First-principles data

| Compound | Symmetry | Theory | Electron occupation of the 4p subshell per germanium atom | Occupied Ge 4p band center relative to the Fermi level [eV] |
|---|---|---|---|---|
| Sc4MnGe8 | Pmm2 | DFT (r2SCAN) | 2.9 | -3.30 |